First-principles data

Calculations on gaseous SiMe3(NMe2) (name: (dimethylamino)trimethylsilane (DMATMS)) with G0W0@ωB97X-D3(BJ)//ωB97X-D3(BJ) yield an E_B of occupied level 7 (numbered from the HOMO, degenerate levels grouped) of 14.3 eV, an E_B of occupied level 8 (numbered from the HOMO, degenerate levels grouped) of 15.0 eV, an E_B of occupied level 9 (numbered from the HOMO, degenerate levels grouped) of 15.2 eV, an E_B of occupied level 10 (numbered from the HOMO, degenerate levels grouped) of 15.5 eV and an E_B of occupied level 11 (numbered from the HOMO, degenerate levels grouped) of 16.7 eV.
Calculations on Ag substituting for one Ti atom 1.3 Å beneath the Si-terminated (021) surface of C49-TiSi2 (a < c < b, off-site Ag after relaxation) with RPBE on rescaled rev-vdW-DF2 geometries (remark: the same calculation in rev-vdW-DF2 missed its lab check on pure metals; the real surface would probably be partly covered by its own adatoms) yield an E_sub (Ag replacing Ti, solid Ag and Ti as references) of 2.37 eV and a seg. energy (ref. like site at depth 4.5 Å, negative favors this site) of -1.70 eV.